Calculated properties

* a single In adatom at a close-packed step of Mo(110): r2SCAN+rVV10 (remark: the slab's magnetism may be an artefact) distance to the nearest Mo atom at the step's foot 2.83 Å, q_B at the foot of the step -0.06 e, unsigned Hirshfeld atomic spin moment at the foot of the step 0.00 μ_B